{"formula": "K2NaCuF6", "sg": "Fm-3m", "xc": "DFT (PBEsol)", "remark": "not the ground state", "lattice constant a [Å]": 8.241, "density [g/cm³]": 3.308, "mean distance to the nearest neighbour [Å]": 2.140, "mean distance from K to its 12 nearest neighbours [Å]": 2.918, "observed": "a = 8.203 Å (cubic elpasolite)"}
{"formula": "SrGaSi (strontium gallium silicide)", "sg": "P-6m2, No. 187", "case": "Zn_Ga center, site fraction 1/8", "xc": "DFT (r2SCAN)", "lattice constant a [Å]": 4.184, "lattice constant c [Å]": 4.729, "mean distance from the doped site to its 3 nearest neighbours [Å]": 2.382, "change in volume per atom [%]": 0.151}
{"formula": "FeSi2", "sg": "P4/mmm", "case": "Sb substituting for Si, 1 in 36", "xc": "DFT (r2SCAN)", "lattice constant a [Å]": 2.693, "lattice constant c [Å]": 5.129, "mean distance from the doped site to its 5 nearest neighbours [Å]": 2.486, "change in volume per atom [%]": 1.394}
{"formula": "Cd2HgSTe2", "sg": "I-4m2", "case": "I substituting for S, 1 in 5", "xc": "DFT (r2SCAN)", "lattice constant a [Å]": 4.573, "lattice constant c [Å]": 18.98, "mean distance from the doped site to its 4 nearest neighbours [Å]": 3.130, "change in volume per atom [%]": 4.162}